Simulation summary

Compound & Symmetry & Functional & Hydrostatic bulk modulus [GPa] \\
\hline
Ge$_2$N$_2$O & Imm2 & DFT-r2SCAN & 79.0 \\
Bi$_2$Ge$_2$La$_5$ & Cmce & r2SCAN+rVV10 & 48.8 \\
BaLaRhSr$_2$ & P4/mmm & DFT-r2SCAN & 20.0 \\
O$_{20}$SnTi$_9$ & C2/m & DFT-r2SCAN & 200 \\
CrNi5Zn4 & P4/mmm & DFT-r2SCAN & 166 \\
AsGe$_2$P$_3$Zn$_2$ & C2 & DFT-r2SCAN & 80.6 \\
1T-lithium titanium disulfide & P-3m1 & DFT-r2SCAN & 59.4 \\
As$_3$Ga$_5$S$_3$ & Pmm2 & DFT-r2SCAN & 51.0 \\